Crystal, Space group, Functional, Remark, E_form [eV per atom]
Nb₃Ag₂, "P6₃/mmc, #194", r2SCAN meta-GGA, -, 0.80
Cs₃Rb₂AuBiSb, "R3m, #160", DFT (PBEsol), -, -0.44
NaBiTi₂O₆, "C2/m, #12", LAK, doubtful: it includes the strain energy of another functional's geometry, -2.65
AgCu5, P-3m1, RPA@PBEsol, doubtful: it includes the strain energy of another functional's geometry, 0.07
Pb₅Se₄Te, "P6₃/mmc, #194", r2SCAN meta-GGA, doubtful: it includes the strain energy of another functional's geometry, -0.50
TaPdNi2, P4/mmm, HSE06 hybrid DFT, doubtful: it includes the strain energy of another functional's geometry, -0.18
TaTiMoPd, "P4mm, #99", r2SCAN meta-GGA, -, -0.33
Ag₄Ga₄SeSTe₆, "Pm, #6", r2SCAN meta-GGA, doubtful: it includes the strain energy of another functional's geometry, -0.16
Y₃Ni₂Hg₃, "P-62m, #189", r2SCAN meta-GGA, -, -0.49
Na₂TaBr₆, "Fm-3m, #225", r2SCAN meta-GGA, -, -1.35
Ru4SiGe, Pmc21, DFT-LDA, doubtful: it includes the strain energy of another functional's geometry, -0.24
Li₂ZnSiS₂Te₂, "C2, #5", DFT (PBEsol), -, -0.72